DFT results

In the lab, Te (P3121) shows a = 4.456, c = 5.927 Å (hexagonal A8, 293 K). With PBE+D3(BJ), we obtain for trigonal tellurium (No. 152) a lattice constant a of 4.311 Å and a lattice constant c of 5.975 Å.
Calculations on neutral arsenic on the sodium site (AsNa) in tetragonal NaZnAs (No. 129) (24-atom cell, chemical potentials of the pure elements) with DFT (PBEsol) yield a defect formation energy of 2.16 eV.
With DFT (PBEsol), we obtain for Ti2NbTa2C5 (R3m) a density of states within about 0.4 eV of the Fermi level of 0.300 states/eV per atom.
Calculations on a neutral W vacancy (next to 3 S and 3 Se) in W2S2SeTe (P3m1) (24-atom cell) with revTPSS (remark: doubtful) yield a net spin moment of the cell of 0.437 μB and a largest spin moment on one atom of 0.039 μB.
With PET-OMAD-S+D3(BJ) (machine-learned potential), we obtain for a freestanding sheet of orthorhombic tin(II) oxide (No. 31) (2 layers thick) a cleavage energy of 0.63 J/m².
With DFT (PBE), we obtain for the (010) surface plane of ferroelectric sodium nitrite (10.8 Å thick film) (remark: doubtful: it includes the strain energy of another functional's geometry) a surface energy of 0.32 J/m².
With r2SCAN+D3(BJ)-ATM, we obtain for monoclinic ordered SnS₁.₅Se₀.₅ (No. 8) a volume of 24.1 Å³ per atom.
Calculations on WVS4 (Pmmn) with rev-vdW-DF2 yield a density of states within about 0.4 eV of the Fermi level of 0.455 states/eV per atom.
Calculations on an arsenic-for-germanium substitution (AsGe) (next to 4 Ge) in rhombohedral ordered Si₀.₅Ge₀.₅ (No. 166) (1 in every 16 substituted) with MS2 (remark: doubtful: it includes the strain energy of another functional's geometry) yield a substitution energy of 0.55 eV.
Calculations on the (100) surface plane of orthorhombic Li₂Sr₂CTe (No. 31) (8.2 Å thick film) with DFT (PBEsol) yield an electron affinity of 2.24 eV.
With LAK, we obtain for the (010) surface of AgPS3 (C2/m) (10.1 Å film) an ionization potential of 5.59 eV.
With r2SCAN+D3(BJ), we obtain for a neutral native fluorine interstitial (Fᵢ) in perovskite potassium zinc trifluoride (35 atoms per supercell) a theoretical widest gap near the Fermi level of 4.908 eV and a theoretical gap between filled and empty levels of 0.000 eV.
Calculations on the (010) surface plane of orthorhombic Zr₂NbCN₂ (No. 44) (9.0 Å thick film) with DFT (PBEsol) yield a surface energy of 1.60 J/m².
Calculations on the (100) surface plane of monoclinic AgAl (No. 10) (8.6 Å thick film) with DFT (PBE) yield a work function of 4.14 eV.
With PBEsol+D3, we obtain for a sheet of SnSTe (P3m1) (1 layer) (remark: doubtful) a work function of 5.60 eV.
Calculations on the (111) surface plane of antifluorite diiridium phosphide (12.9 Å thick film) with PET-OMAD-S (machine-learned potential) yield a surface energy of 2.29 J/m².
With DFT (PBEsol), we obtain for the (001) surface plane of monoclinic Ni₃Sn₂Bi₂ (No. 12) (5.2 Å thick film) a density of states within about 0.2 eV of the Fermi level of 0.625 states/eV per atom.
With DFT (PBEsol), we obtain for a copper-for-iron substitution (CuFe) (next to 8 Co and 4 Pt) in tetragonal Fe₂Co₃Pt₃ (No. 115) (25% Cu doping) a lattice constant a of 3.708 Å, a lattice constant c of 7.322 Å, a mean distance from the doped site to its 12 nearest neighbours of 2.578 Å and a change in volume per atom of 0.115 %.
With DFT (PBEsol), we obtain for the (11-20) surface plane of rhombohedral PtPdSi₄ (No. 166) (8.7 Å thick film) a density of states within about 0.2 eV of the Fermi level of 0.427 states/eV per atom.
With DFT (PBEsol), we obtain for the (110) surface plane of tetragonal Co₃Ni (No. 123) (6.9 Å thick film) a net moment of 1.48 μB per atom.
With HSE06@PBE, we obtain for an oxygen-for-fluorine substitution (OF) (1-fold site) in tetragonal thallium tetrafluoroaluminate (No. 140) (1 in every 16 substituted) (remark: doubtful) a net spin moment of the cell of 1 μB.
Calculations on the (11-20) surface plane of hexagonal CsInO₂ (No. 194) (3.4 Å thick film) with LAK yield an electron affinity of 1.86 eV.
As measured, MoC (phase not stated) has a work function of 3.8 eV. Calculations on the (11-20) surface plane of WC-type molybdenum monocarbide (4.3 Å thick film) with DFT (PBEsol) yield a work function of 4.30 eV.
With DFT (PBEsol), we obtain for the (11-20) surface plane of trigonal In₂AlP₃ (No. 156) (8.1 Å thick film) a surface energy of 0.73 J/m².